First-principles data

Crystal & Symmetry & Functional & Result \\
\hline
hexagonal Os2B3 & No. 194 & DFT (r2SCAN) & Re εr at 633 nm wavelength 7.8; optical dielectric constant (imaginary part, 633 nm) 10 \\
Ba3NiSn2O9 & P-3m1 & hybrid DFT (HSE06) & max. abs. magnetic moment per Ni atom (within atomic spheres) 0.67 μ_B; max. abs. magnetic moment per O atom (within atomic spheres) 0.10 μ_B \\
Ac3As2Se & Immm & r²SCAN+rVV10 & Re εr at 633 nm wavelength 7.6; optical dielectric constant (imaginary part, 633 nm) 1.9 \\
tetragonal ErSF & No. 129 & DFT (r2SCAN) & density-of-states mass of conduction electrons 0.43 m_e; conduction-band effective DOS at 300 K 7e+18 cm⁻³; energy separation to the next conduction band 1.63 eV; hole effective mass mp* 0.67 m_e; hole density-of-states effective mass 1.8 m_e; VB effective density of states at 300 K 6.2e+19 cm⁻³ \\
cubic NbFeRuGa & No. 216 & DFT (r2SCAN) & nearest-neighbour bond length d(Fe–Ga) 2.62 Å; nearest-neighbour bond length d(Nb–Fe) 2.62 Å; nearest-neighbour bond length d(Nb–Ru) 2.62 Å \\
monoclinic Fe4CoRh & No. 12 & DFT (r2SCAN) & electronic DOS at the Fermi energy 0.45 per eV per atom \\
rhombohedral TlGdSeS & No. 160 & r²SCAN+rVV10 & mean Gd spin moment together with the spin it induces in its surroundings 7 μ_B \\
Ca2Pd15Ag2 & R-3m & DFT (r2SCAN) & atomic volume 17 Å3/atom \\